Calculated properties

Rb12IClBr10 in C2/m, at 3 GPa; r2SCAN (remark: doubtful); hole effective mass (harmonic mean over directions) 1.142 m_e
ordered InCl0.5Br0.5, nanosheet, in-plane εxx = εyy = +3%; PBEsol; hole effective mass (harmonic mean over directions) 0.434 m_e; elastic strain energy 4.825 meV/atom; average in-plane stress (tensile positive) 0.600 N/m
NaAuF4 (sodium tetrafluoroaurate(III)) in I4/mcm, No. 140, (110) in-plane biaxial strain of -1%; PBE (remark: doubtful); hole effective mass (harmonic mean over directions) 2.376 m_e
strontium zinc hafnium oxide (SrZnHf2O6) in P4/mmm, No. 123; PBEsol (remark: doubtful); hole effective mass (harmonic mean over directions) 1.500 m_e
lithium palladium hydride (Li2PdH4) in I4/mmm, No. 139; r2SCAN; hole effective mass (harmonic mean over directions) 1.325 m_e
indium gallium aluminum nitride (InGaAlN3) in P3m1, No. 156, (0001) in-plane biaxial strain of +2.25%; PBEsol; hole effective mass (harmonic mean over directions) 0.498 m_e; elastic strain energy 12.39 meV/atom; half-trace of the in-plane stress tensor (compression negative) 6.976 GPa
ordered PbHgS1.75Se0.25 in Cm, No. 8; PBE (remark: doubtful); hole effective mass (harmonic mean over directions) 0.591 m_e
ordered In0.5Ga0.5N in Cm, No. 8; PBEsol; hole effective mass (harmonic mean over directions) 0.176 m_e
YSc2In2N5 in Immm; rev-vdW-DF2 (remark: doubtful); hole effective mass (harmonic mean over directions) 0.480 m_e
ZnHfO3 in Cm; PBE; hole effective mass (harmonic mean over directions) 2.868 m_e
Mg2PBr in R3m, -3% biaxial strain in the (11-20) plane, other dimensions held; PBE (remark: doubtful); hole effective mass (harmonic mean over directions) 0.361 m_e
GeSi5C6 in P3m1, No. 156, fixed SnSi5C6 cell; PBE; hole effective mass (harmonic mean over directions) 0.570 m_e
defect chalcopyrite cadmium indium telluride in I-4, No. 82, uniaxially strained by -0.8% along [001]; PBEsol; hole effective mass (harmonic mean over directions) 0.170 m_e; elastic strain energy 0.166 meV/atom; longitudinal stress in uniaxial tension (+) or compression (−) -0.189 GPa
LiAlTe2 (lithium aluminum ditelluride) in R3m, No. 160; PBE+D3(BJ); hole effective mass (harmonic mean over directions) 0.417 m_e; GH 15.54 GPa; VRH Young's modulus 40.31 GPa; elastic stiffness coefficient c11 64.11 GPa; elastic stiffness coefficient c12 27.34 GPa
ordered Sn1.5Si1.5N4 in Pm, No. 6, (010) in-plane biaxial strain of +2.4%; PBEsol (remark: doubtful); hole effective mass (harmonic mean over directions) 1.792 m_e
ordered Mg0.25Cd0.25Zn0.5S in P3m1, No. 156; PBE; hole effective mass (harmonic mean over directions) 0.527 m_e; GH 23.86 GPa; VRH Young's modulus 63.33 GPa; elastic stiffness coefficient c11 93.72 GPa; elastic stiffness coefficient c12 47.17 GPa
spinel cadmium aluminum sulfide; optB88-vdW; hole effective mass (harmonic mean over directions) 0.707 m_e
AgCu3O2 in Cmce, -2% biaxial strain in the (001) plane; r²SCAN+D3(BJ); hole effective mass (harmonic mean over directions) 0.530 m_e
B6N5P in Cm, No. 8, (001) in-plane biaxial strain of +2.4%; PBE; hole effective mass (harmonic mean over directions) 0.369 m_e; elastic strain energy 16.93 meV/atom; half-trace of the in-plane stress tensor (compression negative) 16.06 GPa
WMoSe4, sheet; revPBE; hole effective mass (harmonic mean over directions) 0.538 m_e
hafnium tin oxide (HfSnO4) in Cmmm, No. 65, uniaxially strained by +2% along [010]; PBEsol; hole effective mass (harmonic mean over directions) 1.713 m_e; elastic strain energy 5.755 meV/atom; longitudinal stress in uniaxial tension (+) or compression (−) 7.713 GPa
potassium scandium titanium oxide (KScTi2O6) in Pmm2, No. 25; PBEsol; hole effective mass (harmonic mean over directions) 2.210 m_e
HfGeO4 (hafnium germanate) in Cmmm, No. 65; LDA; hole effective mass (harmonic mean over directions) 1.617 m_e; GH 121.0 GPa; VRH Young's modulus 311.8 GPa; Poisson's ratio (Hill) 0.288; longitudinal acoustic velocity (polycrystalline average) 7.061 km s⁻¹
CaPbAl4S8 in P422; revPBE; hole effective mass (harmonic mean over directions) 1.361 m_e